First-principles data

## Ge6SiC [P3m1], (11-20) surface, 7.6 Å film
LDA results
remark: doubtful: it includes the strain energy of another functional's geometry
surface formation energy: 0.95 J m-2

## intermetallic TiAu2 [I4/mmm, #139], (100)-oriented surface, film 8.5 angstroms in thickness
MACE-MPA-0 (machine-learned potential) results
surface formation energy: 1.55 J m-2

## barium cadmium antimonide Ba3Cd2Sb4 [C2/m, #12], (010)-oriented surface, film 9.9 angstroms in thickness
GGA-PBEsol results
remark: doubtful: it includes the strain energy of another functional's geometry
surface formation energy: 0.61 J m-2

## intermetallic RuIr [R-3m, #166], (11-20)-oriented surface, film 6.7 angstroms in thickness
GGA-PBEsol results
surface formation energy: 3.40 J m-2

## Cu2GeSe3 [Cc], (010) surface, 17.9 Å film
r2SCAN+D3(BJ)-ATM results
remark: doubtful: it includes the strain energy of another functional's geometry
surface formation energy: 0.54 J m-2

## low quartz (SiO2), (0001)-oriented surface, film 5.5 angstroms in thickness
rigid-ion Morse (force field) results
surface formation energy: 2.65 J m-2
expt.: SiO2 (quartz, P3121): mean surface energy 0.78 J/m² (powder)

## InAlO3 [R3c], (11-20) surface, 5.2 Å film
PET-OMat-S (machine-learned potential) results
surface formation energy: 1.09 J m-2

## WMoGe2Si2 [Cm], (010) surface, 8.2 Å film
GGA-PBE results
surface formation energy: 2.22 J m-2

## InBi [F-43m], (110) surface, 19.4 Å film
PET-OMat-S (machine-learned potential) results
surface formation energy: 0.24 J m-2

## B1 ZrN, (001)-oriented surface, film 15.9 angstroms in thickness
PET-MAD-S 1.6 (machine-learned potential) results
surface formation energy: 1.41 J m-2

## niobium phosphide NbP2 [C2/m, #12], (100)-oriented surface, film 7.7 angstroms in thickness
LDA results
remark: doubtful: it includes the strain energy of another functional's geometry
surface formation energy: 2.47 J m-2

## Tc [Fm-3m], (001) surface, 15.5 Å film
PET-OMAD-S (machine-learned potential) results
surface formation energy: 3.26 J m-2

## rammelsbergite (NiAs2), (010)-oriented surface, film 11.5 angstroms in thickness
GGA-PBEsol results
surface formation energy: 1.19 J m-2

## nantokite (CuCl), (110)-oriented surface, film 17.3 angstroms in thickness
GGA-PBE results
remark: doubtful: the cells may differ in a second way, such as a distortion that only some of them made, so their differences needn't come from the stated change
surface formation energy: -0.27 J m-2

## L10 PdAu, (110)-oriented surface, film 12.0 angstroms in thickness
GGA-PBE results
remark: doubtful: it includes the strain energy of another functional's geometry
surface formation energy: 1.24 J m-2

## W3Ge2Si4 [C2/m, #12], (010)-oriented surface, film 4.6 angstroms in thickness
LDA results
surface formation energy: 2.26 J m-2

## barium copper oxide Ba2CuO3 [Immm, #71], (001)-oriented surface, film 6.5 angstroms in thickness
PET-OMat-S (machine-learned potential) results
surface formation energy: 0.37 J m-2

## ZnSiN2 [P3m1, #156], (11-20)-oriented surface, film 4.6 angstroms in thickness
PET-MAD-S 1.6 (machine-learned potential) results
surface formation energy: 1.50 J m-2

## TiMoNH [R3m, #160], (11-20)-oriented surface, film 7.4 angstroms in thickness
GGA-PBE results
surface formation energy: 2.26 J m-2

## intermetallic NiCu6 [C2/m, #12], (100)-oriented surface, film 8.4 angstroms in thickness
MS2 results
remark: doubtful: it includes the strain energy of another functional's geometry
surface formation energy: 1.94 J m-2

## 1H-CaAlSi [P-6m2], (11-20) surface, 4.2 Å film
GGA-PBEsol results
remark: doubtful: it includes the strain energy of another functional's geometry
surface formation energy: 1.13 J m-2

## cesium copper niobium selenide Cs2CuNbSe4 [Fddd, #70], (100)-oriented surface, film 5.7 angstroms in thickness
GGA-PBEsol results
surface formation energy: 0.81 J m-2

## vanadium silicide VSi [Amm2, #38], (010)-oriented surface, film 7.5 angstroms in thickness
CHGNet 0.3.0 (machine-learned potential) results
remark: doubtful
surface formation energy: 1.69 J m-2

## L21 Co2FeAl, (110)-oriented surface, film 8.0 angstroms in thickness
GGA-PBEsol results
surface formation energy: 2.60 J m-2